Calculations on a shorted capacitor of polar (Pca21) HfO2 (001) between W(110) electrodes (4 cation planes thick, bcc W strained to fit the film, abrupt single-domain model, polarization counted from cubic fluorite, at the interface that the polarization points away from) with r2SCAN+rVV10 (remark: not checked against measurements) yield an interlayer spacing between the last cation layer of the film and the first electrode layer of 2.81 Å, an interface-plane rumpling on the electrode side of 0.22 Å, an areal Bader charge density of the nearer half of the electrode of 3.29 e/nm², an average net Bader charge of the outermost O in the film of -1.25 e and a maximum height of the film's O atoms above its outermost cation plane of 1.50 Å.